At the r2SCAN+rVV10 level, Eu-substituted polar orthorhombic HfO2 with Eu on 18.8% of cation sites and 4.69% of the O sites vacant to compensate it (zero stress, one Hf26Eu6O61 special quasirandom structure (SQS)) (remark: the polar phase is strongly distorted; a more distorted form of the stress-free polar phase is lower) shows a mean Born effective charge of Eu of 4.04 e, a mean Born effective charge of Hf of 5.12 e and a mean Born effective charge of O of -2.58 e.